First-principles data

With DFT-HSE06, we obtain for monoclinic Fe3F8 [C2/m] a band gap by HSE06 of 0.91 eV. Calculations on rhombohedral Ca2FeTaO6 [R3] with DFT-HSE06 yield a band gap by HSE06 of 3.92 eV. Calculations on orthorhombic RbScCl3 [Imma] with DFT-HSE06 yield a band gap by HSE06 of 0.70 eV. Calculations on LiFeS2 [P1] with DFT-HSE06 yield a band gap by HSE06 of 2.37 eV. Calculations on Cs2MnI6 [Fm-3m] with DFT-HSE06 yield a band gap by HSE06 of 0.00 eV. With DFT-HSE06, we obtain for trigonal RuTcBr6 [P-31m] a band gap by HSE06 of 1.32 eV. Calculations on triclinic MnTi3O6 [P1] with DFT-HSE06 yield a band gap by HSE06 of 1.44 eV. With DFT-HSE06, we obtain for BaFeO3 [Cmcm] a band gap by HSE06 of 2.15 eV.